| Compound | Space group | Functional | Result |
|---|---|---|---|
| Al$_{3}$Sb$_{3}$Zr$_{10}$ | P-62m, #189 | r²SCAN | net spin moment 0.00 μ_B/atom |
| Mg3MnS4 | P-43m | HSE | calculated band-gap energy 3.95 eV |